DFT results

ScTe3 (space group Cmcm) | r2SCAN, intrinsic part, bands filled at 300 K | r2SCAN SHC: 100 ħ/e S/cm | σSH (r2SCAN, spin ∥ spin current): 138 ħ/e S/cm
Zr3Ge2 (space group P4/mbm) | r2SCAN, intrinsic part, bands filled at 300 K | r2SCAN SHC: -210 ħ/e S/cm | σSH (r2SCAN, spin ∥ spin current): 29 ħ/e S/cm